Compound  Space group  Method  Shear modulus of elasticity [GPa]  E [GPa]  observed
Nb₃AlC  #63  r²SCAN  104  266  -
Na₂SO₄  #62  r²SCAN  24  62  Na2SO4 (thenardite, Fddd): shear modulus 22.3 GPa (single crystal, 298 K, isotropic aggregate value)